Calculated properties

cubic Laves phase Al2Lu [Fd-3m], element: Al; r²SCAN+rVV10; principal EFG component Vzz at Al: 0.86 10²¹ V/m²; Al quadrupolar asymmetry parameter ηQ: 0.00; ²⁷Al quadrupolar coupling constant: 3.04 MHz; highest ²⁷Al NQR frequency: 0.91 MHz
GaITe [P3m1]; a fit to the RPA's screening (on r²SCAN's bands); screening parameter μ: 1.14 Å⁻¹
BaYCuS3 [Cmcm]; DFT-r2SCAN (remark: without LO-TO splitting); highest phonon wavenumber at q = 0 (without LO–TO splitting): 318 cm⁻¹
CaIn2Te4 [R-3m]; r²SCAN+rVV10; electron DOS mass: 0.11 mₑ; smallest principal value of the conduction-band effective mass tensor: 0.11 mₑ; heaviest principal electron mass: 0.16 mₑ; splitting between the lowest and next conduction bands at the conduction band minimum: 0.95 eV; hole density-of-states effective mass: 2.34 mₑ; hole effective mass in the lightest direction: 0.72 mₑ
CuGa2Ge2P5 [C2]; DFT-r2SCAN; theoretical density: 4.27 g/cm³; ΔE vs. competing phases: 16 meV per atom; cohesive energy per atom: 3.72 eV per atom
HgInNb4Ti2 [P4/mmm]; DFT-r2SCAN; cell volume per atom: 18 Å3/atom
ThIrC [P42/mmc]; DFT-r2SCAN; ρ(300 K) for 8 nm × 8 nm wire from r2SCAN: 20.4 μΩ·cm
Al4Ga2O9 [C2/c], temperature: 300, bands: hse06, carriers: holes, doping: 19; derived from HSE06 and from r²SCAN's bands fitted to HSE06's (with spin-orbit coupling); computed Eg (with SOC): 6.27 eV
Cu2MgY2 [Cmmm]; DFT-r2SCAN; E_form: -0.2 eV per atom
H3PtSr [I4/mcm]; PBEsol with the coupling to phonons; electronic heat capacity coefficient γel: 2.46 mJ/(mol K²)
Ba2Sb [I4/mmm]; DFT-r2SCAN; E_form: -1.1 eV per atom
HfI4Li4Te2 [P2/m]; DFT-r2SCAN; static k value: 29
silver antimony sulfide (AgSbS2) [Fd-3m]; r²SCAN+rVV10; E_form: -0.2 eV per atom; vs experiment: AgSbS2 (phase not stated): formation enthalpy = -103 kJ/mol (298 K, EMF)
thallium antimony sulfide (TlSbS2) [P21/c]; r²SCAN+rVV10; theoretical density: 6.22 g/cm³; ΔE vs. competing phases: 11 meV per atom; cohesive energy per atom: 3.23 eV per atom; vs experiment: TlSbS2 (weissbergite, P-1): density = 6.1 g/cm³ (X-ray)
HgS4SiSr [Ama2]; DFT-r2SCAN; theoretical density: 4.33 g/cm³; ΔE vs. competing phases: -16 meV per atom; cohesive energy per atom: 3.83 eV per atom
Ga2In2Sr [I4/mmm], element: Sr; PBEsol, harmonic; PBEsol frequency of the lowest zone-center optical mode (imaginary given as negative): 39 cm⁻¹; highest zone-centre vibrational frequency in PBEsol neglecting LO–TO splitting: 233 cm⁻¹; lowest phonon frequency at cell-doubling q-points (PBEsol, negative if imaginary): 43 cm⁻¹; PBEsol frequency of the most unstable phonon mode (negative, or 0 if no mode is unstable): 0 cm⁻¹; highest phonon frequency calculated with PBEsol: 233 cm⁻¹; mean vibrational frequency calculated with the PBEsol functional: 108 cm⁻¹
LaAlGe [I41md]; DFT-PBE; theoretical density: 5.58 g/cm³; ΔE vs. competing phases: -63 meV per atom; cohesive energy per atom: 4.51 eV per atom; density of states at the Fermi level: 0.16 per eV per atom
HgNa2Sb2Sr [Pmc21], temperature: 300; Boltzmann equation in PET-MAD, on a structure that the potential relaxed and DFT didn't; mean lattice thermal conductivity κL at 300 K (BTE, machine learning potential): 0.39 W/(m·K); largest eigenvalue of the κl tensor at 300 K (MLIP + BTE): 0.47 W/(m·K); κL along the lowest-κ direction at 300 K (MLIP, BTE): 0.32 W/(m·K); ratio of maximum to minimum directional lattice thermal conductivity at 300 K from the Boltzmann transport equation with a machine learning interatomic potential: 1.49; isotropic average of κl at 300 K in the absence of isotopic disorder (MLFF-based Boltzmann transport calculation): 0.39 W/(m·K); MLIP-BTE average phonon linewidth normalized by frequency at 300 K: 7.1 %
CaGe2K2O12Te2 [C2/m]; HSE06+D3; computed Eg: 2.7 eV
CsI6Nb [F-43m]; r²SCAN+rVV10; net magnetic moment μ: 0.0 μB/atom
AlBeLiPd [F-43m]; DFT-PBE; theoretical density: 4.90 g/cm³; ΔE vs. competing phases: 83 meV per atom; cohesive energy per atom: 3.56 eV per atom; density of states at the Fermi level: 0.30 per eV per atom
LaZnPO [P4/nmm]; PET-MAD, quasi-harmonic to first order (on a structure that the potential relaxed and DFT didn't); average linear thermal expansion coefficient at 300 K (machine-learning potential): 10.2 ppm/K; mean αL (ML potential, 300–1000 K): 10.9 ppm/K; thermodynamic Grüneisen parameter at 300 K computed with a machine-learned interatomic potential: 1.12; axial thermal expansivity along a at T = 300 K using a machine-learned force field: 10.4 ppm/K; coefficient of thermal expansion in the b direction at 300 K calculated with a machine learning interatomic potential: 10.4 ppm/K; axial thermal expansivity (1/c)(dc/dT) at 300 K from an ML potential: 9.8 ppm/K
AgPbTeI [P3m1]; DD-r²SCANH with spin-orbit coupling; computed Eg: 1.1 eV
As2Ba2OSr2 [I4/mmm]; DFT-r2SCAN; static k value: 28
orthorhombic antimony(III) oxide [Pccn]; r²SCAN+rVV10; theoretical density: 5.94 g/cm³; cohesive energy per atom: 4.28 eV per atom; vs experiment: density = 5.829 g/cm³ (valentinite, 298 K, X-ray cell volume); Sb2O3 (phase not stated): cohesive energy = 4.14 eV per atom (heats of formation)
double perovskite DyNbO6Sr2; DFT-r2SCAN (remark: 4f moments left out); net magnetic moment μ: 0.0 μB/atom
I7Nb3Te [P3m1]; r²SCAN+rVV10; electron effective mass m*: 1.24 mₑ
PSiTc [C2/m]; PET-OMAD, Reuss's bound at 300 K (on a structure that the potential relaxed and DFT didn't); Reuss bulk modulus at 300 K from a machine-learning interatomic potential: 172 GPa
GaLi2Pt [F-43m]; DFT-r2SCAN; vF (rms): 9.56 10⁵ m/s
BaBr3Na [Pnma], temperature: 300; DFT-r2SCAN; relative weight of four-phonon processes in the scattering of heat-conducting phonons at 300 K (r2SCAN Boltzmann transport): 26 %; cutoff MFP giving half of the total lattice thermal conductivity at 300 K by the BTE with the r2SCAN meta-GGA: 2.5 nm
AsCa2HgP [Cmc21]; DFT-r2SCAN; clamped-ion permittivity ε∞ computed with the r2SCAN functional: 10.32
AgInGeSe4 [I-4]; r²SCAN+rVV10; net magnetic moment μ: 0.0 μB/atom